With DD-r2SCAN, we obtain for substitutional tungsten on the hafnium site (W(Hf)) in o-HfO2 in Pca2_1, no. 29 (spin magnetic moments of 1 and 0 μB in charge states -3 and -4, respectively) (remark: such values missed their lab check) a Franck-Condon photoionization energy for electron release from charge -4 of 2.15 eV and a vertical emission energy for radiative hole capture at charge state -4 of 4.72 eV.
Calculations on the phosphorus–phosphorus complex (P(C)–P(Si)) in 4H-SiC (hk configuration, C(h) and Si(k) sites, total magnetic moment 0 μ_B for q = +2 and 1 μ_B for q = +1) with DD-r2SCAN (remark: one charge is never the lowest (negative U); the pair isn't bound at some charges; such values missed their lab check) yield a Franck-Condon photoionization energy for electron release from charge +1 of 1.72 eV and a vertical emission energy for radiative hole capture at charge state +1 of 1.79 eV.
With DD-r2SCAN, we obtain for substitutional potassium on the gallium site (K(Ga)) in beta-Ga2O3 (4-fold O-coordinated Ga site, mean distance 1.84 Å, total magnetic moment 4 μB for q = +2 and 3 μB for q = +1, metastable configuration for q = +1) (remark: the same atoms are lower as another defect; the spin is unsure; the host also self-traps holes; such values missed their lab check) an E_abs for hole photoemission to the valence band from q = +2 (vertical) of 2.44 eV.
With DFT-r2SCAN, we obtain for Se on C's site in C in Fd-3m (net spin 0 μB at charge 0 and 1 μB at charge -1, in a metastable form at charge 0) (remark: one charge would lose its carrier to a band; such energies were too low in their lab check) a Franck-Condon photoionization energy for electron release from charge -1 of 0.07 eV and a vertical emission energy for radiative hole capture at charge state -1 of 4.29 eV.
With DFT-r2SCAN, we obtain for Ag on Zr's site in monoclinic ZrO2 in P21/c (net spin 1 μB at charge 0 and 0 μB at charge -1) (remark: one charge is never the lowest (negative U); the same atoms are lower as another defect; the host also self-traps holes; such energies were too low in their lab check) an E_abs for hole photoemission to the valence band from q = 0 (vertical) of 1.67 eV.
With HISS, we obtain for P on Ge's site next to Sb on Ge's site in diamond-cubic Ge in Fd-3m (net spin 0 μB at charge +2 and 1 μB at charge +1) (remark: one charge is never the lowest (negative U); the pair isn't bound at some charges; such values missed their lab check) a Franck-Condon photoionization energy for electron release from charge +1 of 0.76 eV and a vertical emission energy for radiative hole capture at charge state +1 of 0.31 eV.
With HISS, we obtain for the fluorine–hydrogen complex (F(O)–H(i)) in α-Al2O3 in R-3c, no. 167 (net magnetization 0 μB (q = +2), 1 μB (q = +1), metastable geometry for q = +2) (remark: one charge is never the lowest (negative U); the pair isn't bound at some charges; such values missed their lab check) a Franck-Condon photoionization energy for electron release from charge +1 of 7.98 eV and a vertical emission energy for radiative hole capture at charge state +1 of 1.47 eV.
With DFT-r2SCAN, we obtain for a nitrogen vacancy defect (Vac(N)) in cubic BN in F-43m, no. 216 (spin magnetic moments of 1 and 0 μB in charge states 0 and -1, respectively) (remark: a lower electronic state was found; such energies were too low in their lab check) a Franck-Condon photoionization energy for electron release from charge -1 of 2.57 eV and a vertical emission energy for radiative hole capture at charge state -1 of 2.43 eV.
Calculations on C on O's site next to interstitial Cu in alpha-quartz SiO2 in P3221 (net spin 1 μB at charge -2 and 0 μB at charge -3, in a metastable form at charge -3) with DD-r2SCAN (remark: one charge is never the lowest (negative U); an unsure charge correction; such values missed their lab check) yield a Franck-Condon photoionization energy for electron release from charge -3 of 3.19 eV and a vertical emission energy for radiative hole capture at charge state -3 of 7.39 eV.
With DFT-r2SCAN, we obtain for substitutional molybdenum on the titanium site (Mo(Ti)) in rutile TiO2 (net magnetization 2 μB (q = 0), 3 μB (q = -1), metastable geometry for q = 0) (remark: depends on the cell's size; such energies were too low in their lab check) a Franck-Condon photoionization energy for electron release from charge -1 of 0.73 eV.
Calculations on Fe on Hf's site in HfZrO4 in Pc (net spin 4 μB at charge +2 and 5 μB at charge +1, in a metastable form at charge +2) with DFT-r2SCAN (remark: the same atoms are lower as another defect; may be a broken-symmetry spin state; the spin is unsure; a lower electronic state was found; the host also self-traps holes; such energies were too low in their lab check) yield an E_abs for hole photoemission to the valence band from q = +2 (vertical) of 1.68 eV.
Calculations on a native arsenic interstitial (As(i)) in zincblende GaAs (net magnetization 0 μB (q = +1), 1 μB (q = 0), metastable geometry for q = 0) with HISS (remark: such values missed their lab check) yield a Franck-Condon photoionization energy for electron release from charge 0 of 1.38 eV and a vertical emission energy for radiative hole capture at charge state 0 of 0.33 eV.
With HISS, we obtain for the zinc–carbon complex (Zn(Si)–C(i)) in diamond cubic Si (net magnetization 0 μB (q = 0), 1 μB (q = -1), metastable geometry for q = -1) (remark: it has rearranged away from the named sites; the same atoms are lower as another defect; one charge would lose its carrier to a band; such values missed their lab check) a Franck-Condon photoionization energy for electron release from charge -1 of 0.06 eV and a vertical emission energy for radiative hole capture at charge state -1 of 1.36 eV.
Calculations on substitutional antimony on the yttrium site (Sb(Y)) in cubic Y2O3 (6-fold O-coordinated Y site, mean distance 2.28 Å, total magnetic moment 0 μB for q = 0 and 1 μB for q = -1, metastable configuration for q = 0) with HISS (remark: one charge is never the lowest (negative U); such values missed their lab check) yield a Franck-Condon photoionization energy for electron release from charge -1 of 3.30 eV.
Calculations on substitutional sodium on the indium site (Na(In)) in cubic In2O3 (In site in a shell of 6 O, mean radius 2.18 Å, charge states -1 and -2 with net moments of 1 μB and 0 μB respectively) with DFT-HSE06 (remark: one charge is never the lowest (negative U); the host also self-traps holes; such energies were too low in their lab check) yield an E_abs for hole photoemission to the valence band from q = -1 (vertical) of 2.32 eV.
Calculations on vanadium (V, which isn't a vacancy) on La's site in hexagonal La2O3 in P-3m1 (net spin 2 μB at charge 0 and 3 μB at charge -1) with DFT-HSE06 (remark: such energies were too low in their lab check) yield a Franck-Condon photoionization energy for electron release from charge -1 of 3.12 eV.
Calculations on the germanium–germanium complex (Ge(Si)–Ge(Si)) in β-Si3N4 (spin magnetic moments of 0 and 1 μB in charge states 0 and -1, respectively) with DD-r2SCAN (remark: one charge is never the lowest (negative U); the pair isn't bound at some charges; such values missed their lab check) yield a Franck-Condon photoionization energy for electron release from charge -1 of 2.60 eV and a vertical emission energy for radiative hole capture at charge state -1 of 4.36 eV.
With DFT-r2SCAN, we obtain for substitutional boron on the beryllium site (B(Be)) in wurtzite BeO (spin magnetic moments of 0 and 1 μB in charge states -1 and -2, respectively) (remark: it has rearranged away from the named sites; one charge is never the lowest (negative U); such energies were too low in their lab check) a Franck-Condon photoionization energy for electron release from charge -2 of 3.16 eV and a vertical emission energy for radiative hole capture at charge state -2 of 5.39 eV.